H interstitial near the interface of SiO2 and Si0.75Ge0.25(001) strained to Si, 3.9 Å into the Si0.75Ge0.25 from interface 2, bonded to 2 Si at charge +1, bonded to 1 Si at charge -1, Fermi level at the VBM of Si0.75Ge0.25, against H2 molecules / DFT-r2SCAN (remark: one site in one model; not checked against measurements) / formation energy, charge state +1: 1.17 eV / formation energy, charge state 0: 1.49 eV / formation energy, charge state -1: 1.74 eV
interstitial O in amorphous Ga2O3, at a site where it rests at charge 0 as a peroxide ion, with O bonded to Ga at 1.88 Å, Ga at 2.08 Å, and O bonded to Ga at 1.88 Å, Ga at 2.01 Å, Fermi level at the conduction band minimum, against ½O2 / HISS (remark: a learned potential made the glass; not checked against measurements, and a related check on crystals missed; a single hole may be bound too weakly; one site in one model; a lower form of another sort isn't counted) / formation energy of the defect in the -1 charge state: -0.81 eV
fluorine-on-oxygen substitutional defect in amorphous indium-gallium-zinc oxide (In:Ga:Zn molar ratio of 1:3:6), fourfold oxygen site, Zn–O bonds of 1.93, 1.98, 2.00 and 2.11 Å before substitution, ε_F at the CBM, ½F2 and ½O2 as references / HSE06 (relaxed in HSE06) (remark: a learned potential made the glass; not checked against measurements; one site in one model) / formation energy of the defect in the +1 charge state: -0.58 eV / formation energy of the defect in the -1 charge state: 0.49 eV
SiCl2F on Si-terminated tetragonal WSi2(112) / r2SCAN+rVV10//rev-vdW-DF2 (remark: the same calculation in rev-vdW-DF2 missed its lab check; some starts fell apart, so it may be short-lived) / formation energy w.r.t. HF(g) + SiH4(g) + HCl(g) + H2(g): -4.13 eV